Simulation summary

r²SCAN gives a vacancy on the In sublattice (VIn) in GaInO4Zn [#10] (cation-ordered structure, In site coordinated by 6 O, average distance 2.19 Å, total magnetic moment 2 μB for q = -1 and 1 μB for q = -2) (remark: one charge is never the lowest (negative U); such values missed their lab check) a ħω_eff, charge state q = -1, along the -1/-2 configuration coordinate of 21 meV, an energy released on relaxing charge state -2 from the equilibrium geometry of charge state -1 to its own of 0.39 eV, a S (q = -2, from the q = -1 geometry) of 8.6, a ħω_eff, charge state q = -2, along the -1/-2 configuration coordinate of 26 meV and an emission linewidth at 0 K for electron capture by the -1 charge state of 0.36 eV.

ωB97X-D3(BJ) predicts that gaseous SiH3Ph (name: phenylsilane) has a zero-point vibrational energy (ZPVE) of 3.178 eV.

BEEF-vdW on rescaled rev-vdW-DF2 geometries predicts that Sb in place of one Ru atom in the top plane of the stepped Ru(10-15) surface (remark: the same calculation in rev-vdW-DF2 missed its lab check on pure metals) has a reaction energy of Sb-for-Ru substitution by SbH3 gas, with 3/2 H2(g) and solid Ru as by-products of -3.82 eV and a ΔE_seg (this site minus the equivalent site at 3.9 Å depth) of -3.21 eV.

harmonic transition-state theory on RPBE//rev-vdW-DF2 gives cyclo[CH2CH2CH2CH2CH2CH2](ads) → cyclo[CH2CH2CH2CH2CH2CH](ads) + H(ads) over Al-terminated Al3Ti (110) a 300 °C reverse rate constant per site at unit coverages, log10(k/s⁻¹) of 4.8 and a log10 of the reactive sticking coefficient at 300 °C of -20.2.

scalar-relativistic r2SCAN predicts that an isolated system of one neutral palladium atom and one neutral tellurium atom (spin-polarized (unrestricted), lowest state found) has a net number of unpaired spins at a separation of 0.9 Å of 0.00, a net number of unpaired spins at a separation of 1 Å of 0.00, a net number of unpaired spins at a separation of 1.1 Å of 0.00, a net number of unpaired spins at a separation of 1.2 Å of 0.00, a net number of unpaired spins at a separation of 1.3 Å of 2 and a net number of unpaired spins at a separation of 1.4 Å of 2.

LAK on r2SCAN geometries gives the O atom (of those within 4 Å) whose 1s level changes most at an O vacancy holding one H (charge +1) in a-In–Ga–Zn–O with cation ratio In:Ga:Zn = 1:2:1 (remark: such values missed their lab check; a learned potential made the glass; some sites include a lasting rearrangement of the glass) a site-averaged magnitude of C_Q for ¹⁷O (12 sites) of 4.34 MHz, a 12-site minimum of the magnitude of C_Q = eQV_zz/h for O-17 of 1.69 MHz, a ¹⁷O NMR quadrupolar coupling magnitude abs(C_Q), highest of 12 sites of 6.21 MHz and a variability (1 SD) in the magnitude of the ¹⁷O QCC (C_Q) across 12 sites of 1.58 MHz.

HSE06 predicts that tantalum substituting for molybdenum in a free-standing 2H Janus MoSSe single layer (remark: the spin is unsure; such sites, shapes and spins missed their lab check) has a N_↑ − N_↓ (q = +1) of 2 Bohr magnetons.

RPBE//rev-vdW-DF2 gives the reaction CCHCH2CCCHCHC* → CHCCCH2CHC* + CHC* on Rh(211) a reaction barrier measured from the adsorbed reactant of 1.11 eV.